Simulation summary

low-density amorphous InGaZnO$_4$ (5.53 g/cm³), Zn atom (bonded to 5 O; 3.20 Å from the defect) at interstitial H (charge -1; as a hydroxyl; nearest metals In at 2.5 Å, In at 2.7 Å, Ga at 2.9 Å, In at 3.0 Å and Ga at 3.0 Å) by LAK on r2SCAN geometries (remark: such values missed their lab check; a learned potential made the glass; it may ionize in a larger cell; metals trap two of the electrons, and in HSE06 such forms are almost never as stable as charge +1) => ⁶⁷Zn NQCC (C_Q) 16.5 MHz